DFT results

| Compound | Space group | System | Method | Remark | Result |
|---|---|---|---|---|---|
| Hg4Se3S | Pmn21 | electrons | r2SCAN + spin-orbit coupling | The undoped crystal's own electrons and holes change the coefficient by 10 μV/K or more up to 10¹⁸ per cm³ at 300 K, up to 10¹⁹ at 600 K and up to 10¹⁹ at 900 K, and the second set's often at heavier doping and lower temperature too. Those values hang on the gap, and on giving electrons and holes the same relaxation time. r2SCAN usually makes a gap too narrow. HSE06 gives these bands a gap of 0.01 eV | thermopower at 900 K for a doping level of 1e+18 cm⁻³ -65 μV/K; thermopower at 900 K for a doping level of 1e+19 cm⁻³ -77 μV/K; thermopower at 900 K for a doping level of 1e+20 cm⁻³ -61 μV/K |
| RbPO3 | P2_1/c, no. 14 | holes | HSE06 + spin-orbit coupling | The holes are so heavy that they may hop rather than move in bands, which the calculation assumes | thermopower at 900 K for a doping level of 1e+18 cm⁻³ 844 μV/K; thermopower at 900 K for a doping level of 1e+19 cm⁻³ 645 μV/K; thermopower at 900 K for a doping level of 1e+20 cm⁻³ 447 μV/K; thermopower at 900 K for a doping level of 1e+21 cm⁻³ 248 μV/K |
| Sc4OsCl4 | C2/c, no. 15 | holes | HSE06 + spin-orbit coupling | - | thermopower at 900 K for a doping level of 1e+18 cm⁻³ 675 μV/K; thermopower at 900 K for a doping level of 1e+19 cm⁻³ 563 μV/K; thermopower at 900 K for a doping level of 1e+20 cm⁻³ 366 μV/K; thermopower at 900 K for a doping level of 1e+21 cm⁻³ 167 μV/K |
| thiogallate-type CdAl2Se4 | - | electron carriers | r2SCAN + spin-orbit coupling | - | thermopower at 900 K for a doping level of 1e+18 cm⁻³ -450 μV/K; thermopower at 900 K for a doping level of 1e+19 cm⁻³ -257 μV/K; thermopower at 900 K for a doping level of 1e+20 cm⁻³ -102 μV/K |